Se substituting for S (6-fold site) in Sc6ZrS8 (Fm-3m) (1 in 32) was studied in r2SCAN (remark: doubtful), where its substitution energy equals 0.7 eV.
Within LDA, a Cl substitutional on S (site 2 of 2) in monoclinic In7GaSe6S2 (Pm) (on 1 of 4 sublattice sites) (remark: doubtful: it includes the strain energy of another functional's geometry) is found to have a substitution energy of 0.4 eV.
A Hf substitutional on Zr in hexagonal intermetallic Zr3Au3Cu2 (P-62m) (on 1 of 9 sublattice sites) was studied in LDA (remark: doubtful: it includes the strain energy of another functional's geometry), where its substitution energy equals 0.0 eV.
A Bi substitutional on Sn (next to 6 Pd and 3 Pt) in hexagonal intermetallic PdPtSn (P-62m) (on 1 of 9 sublattice sites) was studied in LDA (remark: doubtful: it includes the strain energy of another functional's geometry), where its substitution energy equals 1.2 eV.
A Te substitutional on P in tetragonal Ga4PAsSb2 (I-4) (on 1 of 4 sublattice sites) was studied in r2SCAN+D4 (remark: doubtful), where its substitution energy equals 1.2 eV.
A Te substitutional on Sb (site 3 of 4) in triclinic In6PAsSb4 (P1) (on 1 of 8 sublattice sites) was studied in PBEsol (remark: doubtful), where its substitution energy equals -0.1 eV.
Within SevenNet-l3i5 (machine-learned potential), Pb substituting for In (site 2 of 2) in La9In3N2 (P-3m1) (1 in 6) is found to have a substitution energy of -0.2 eV.
Within LDA, a Ge substitutional on Ga (12-fold site) in tetragonal intermetallic ZrIrGa5 (P4/mmm) (on 1 of 20 sublattice sites) is found to have a substitution energy of 0.5 eV.
An Al substitutional on Ga in tetragonal gallium telluride (Ga2Te5) (I4/m) (on 1 of 16 sublattice sites) was studied in SCAN+rVV10 (remark: doubtful: it includes the strain energy of another functional's geometry), where its substitution energy equals -0.4 eV.
Within r2SCAN, a Ti substitutional on Zr in rhombohedral strontium lanthanum zirconium oxide (SrLa2ZrO6) (R3) (on 1 of 4 sublattice sites) is found to have a substitution energy of 1.2 eV.
Within PBEsol, a Zn substitutional on Li (14-fold site) in tetragonal intermetallic Li3MgAl4 (P-4m2) (on 1 of 12 sublattice sites) is found to have a substitution energy of 0.3 eV.
A Cr substitutional on Si in orthorhombic cobalt nickel silicide (CoNiSi) (Pnma) (on 1 of 8 sublattice sites) was studied in PET-OMat-S (machine-learned potential), where its substitution energy equals 2.1 eV.
Within r2SCAN, a Mn substitutional on Ni (4-fold site) in rhombohedral copper cobalt nickel sulfide (CuCo3Ni2S8) (R3m) (on 1 of 4 sublattice sites) (remark: doubtful) is found to have a substitution energy of -0.9 eV.
Within PBEsol, a Ga substitutional on Al in rhombohedral VMoMnFeAl (R3m) (on 1 of 7 sublattice sites) is found to have a substitution energy of 0.3 eV.
A Na substitutional on Nb in cubic Nb3Sn (on 1 of 24 sublattice sites) was studied in PET-MAD-S 1.6 (machine-learned potential), where its substitution energy equals 2.2 eV.
Within PBEsol, a Se substitutional on S in tetragonal CuIn2AsS2 (I-4m2) (on 1 of 10 sublattice sites) is found to have a substitution energy of 0.2 eV.